Calculated properties

- monoclinic ZrO2 [P21/c], As on O's site, on the O site with 3 Zr neighbours at a mean 2.09 Å, net spin 0 μB at charge +5 and 1 μB at charge +4, in a metastable form at charge +4: DFT (r2SCAN) (remark: it has rearranged away from the named sites; one charge is never the lowest (negative U); such values missed their lab check) relaxation energy (charge +5, from the geometry of charge +4) 2.14 eV, Huang Rhys factor (charge +5, from the geometry of charge +4) 47, effective phonon energy (charge +5, along the +5/+4 configuration coordinate) 42 meV, relaxation energy (charge +4, from the geometry of charge +5) 0.98 eV, Huang Rhys factor (charge +4, from the geometry of charge +5) 41, effective phonon energy (charge +4, along the +5/+4 configuration coordinate) 19 meV
- monoclinic HfO2 [P21/c], Mg on Hf's site next to a vacancy of O, on the O site with 4 Hf neighbours at a mean 2.20 Å, net spin 1 μB at charge -1 and 0 μB at charge -2, in a metastable form at charge -1: HISS (remark: such values missed their lab check) relaxation energy (charge -1, from the geometry of charge -2) 1.07 eV, Huang Rhys factor (charge -1, from the geometry of charge -2) 32, effective phonon energy (charge -1, along the -1/-2 configuration coordinate) 28 meV, relaxation energy (charge -2, from the geometry of charge -1) 1.06 eV, Huang Rhys factor (charge -2, from the geometry of charge -1) 31, effective phonon energy (charge -2, along the -1/-2 configuration coordinate) 28 meV
- α-alumina, Au-for-Al substitution, total magnetic moment 1 μB for q = +1 and 2 μB for q = 0: DD-r2SCAN (remark: such values missed their lab check) relaxation energy (charge +1, from the geometry of charge 0) 1.43 eV, Huang Rhys factor (charge +1, from the geometry of charge 0) 23, effective phonon energy (charge +1, along the +1/0 configuration coordinate) 54 meV, relaxation energy (charge 0, from the geometry of charge +1) 1.59 eV, Huang Rhys factor (charge 0, from the geometry of charge +1) 27, effective phonon energy (charge 0, along the +1/0 configuration coordinate) 52 meV
- 4H-silicon carbide, pair made of a vanadium-for-Si substitution and a Si-site vacancy, hk configuration on Si sites, total magnetic moment 1 μ_B for q = -2 and 0 μ_B for q = -3: HISS (remark: the spin is unsure; a lower electronic state was found; may be a broken-symmetry spin state; such values missed their lab check) relaxation energy (charge -2, from the geometry of charge -3) 0.36 eV, Huang Rhys factor (charge -2, from the geometry of charge -3) 5.3, effective phonon energy (charge -2, along the -2/-3 configuration coordinate) 60 meV, relaxation energy (charge -3, from the geometry of charge -2) 0.36 eV, Huang Rhys factor (charge -3, from the geometry of charge -2) 5.4, effective phonon energy (charge -3, along the -2/-3 configuration coordinate) 59 meV
- diamond cubic Si [Fd-3m], S on Si's site next to Zn on Si's site, net spin 1 μB at charge +1 and 0 μB at charge 0: DD-r2SCAN (remark: from an extrapolated curve; such values missed their lab check) relaxation energy (charge +1, from the geometry of charge 0) 0.09 eV, Huang Rhys factor (charge +1, from the geometry of charge 0) 4.1